Simulation summary

compound, symmetry, system, theory, result
CdZn2Te3, "Cc, monoclinic", +1.5% (001) biaxial strain, LDA, E_strained − E_unstrained 3.833 meV/atom; mean in-plane normal stress in the tension-positive convention 1.369 GPa
chalcopyrite silver aluminium sulfide, "I-42d, tetragonal", "+2% [001] uniaxial strain, lateral dimensions fixed", r2SCAN, E_strained − E_unstrained 2.167 meV/atom; tension-positive uniaxial stress 1.625 GPa
SrNbNO2, "P4mm, tetragonal", +4.5% shear deformation between [100] and [001], PET-OMAD-S (machine-learned potential), E_strained − E_unstrained 6.187 meV/atom; shear stress 3.219 GPa
Mg2GaPN4, "Pmn21, orthorhombic", -0.8% (001) biaxial strain, r2SCAN+D3(BJ), E_strained − E_unstrained 1.654 meV/atom; mean in-plane normal stress in the tension-positive convention -3.096 GPa
SrNiF6, R-3m, "-4.5% biaxial strain in the (11-20) plane, other dimensions held", r2SCAN, E_strained − E_unstrained 31.41 meV/atom; mean in-plane normal stress in the tension-positive convention -10.70 GPa
Na2Bi2O2SSe, "P4mm, tetragonal", [001] axis strained uniaxially by +0.75%, r2SCAN, E_strained − E_unstrained 0.261 meV/atom; tension-positive uniaxial stress 0.578 GPa
Sn4GeSi3, R3m, +2.25% shear strain between [1-100] and [0001], PBEsol, E_strained − E_unstrained 1.047 meV/atom; shear stress 0.558 GPa
MgZn3Se3Te, P3m1, "+1% biaxial strain in the (11-20) plane, other dimensions held", PBEsol, E_strained − E_unstrained 1.943 meV/atom; mean in-plane normal stress in the tension-positive convention 1.236 GPa
Li3Sb (lithium antimonide), "Fm-3m, cubic", +3.6% shear deformation between [110] and [001], PBEsol, E_strained − E_unstrained 3.478 meV/atom; shear stress 1.813 GPa
Si5C3, I-42m, "+3% uniaxial strain along [001], other dimensions held", MS-PBEl, E_strained − E_unstrained 10.01 meV/atom; tension-positive uniaxial stress 8.539 GPa
Al4PAs2Sb, "P-42m, tetragonal", "+2.4% [110] uniaxial strain, lateral dimensions fixed", GAM, E_strained − E_unstrained 4.929 meV/atom; tension-positive uniaxial stress 2.707 GPa
HfZrGe2O8, I-4m2, +1.6% biaxial strain in the (100) plane, PET-MAD-S 1.6 (machine-learned potential), E_strained − E_unstrained 8.876 meV/atom; mean in-plane normal stress in the tension-positive convention 7.361 GPa
akimotoite (magnesium metasilicate), "R-3, rhombohedral", [1-100] axis strained uniaxially by -0.75%, r2SCAN, E_strained − E_unstrained 0.607 meV/atom; tension-positive uniaxial stress -2.969 GPa
1T-SnSe2, P-3m1, +4.5% shear strain between [11-20] and [1-100], LDA, E_strained − E_unstrained 5.991 meV/atom; shear stress 1.734 GPa
MgZn2SeTe2, "Imm2, orthorhombic", +6.75% shear deformation between [100] and [010], r2SCAN, E_strained − E_unstrained 5.301 meV/atom; shear stress 0.901 GPa
Mg2Si (magnesium silicide), "Fm-3m, cubic", [001] axis strained uniaxially by +2.4%, PBEsol, E_strained − E_unstrained 4.088 meV/atom; tension-positive uniaxial stress 2.587 GPa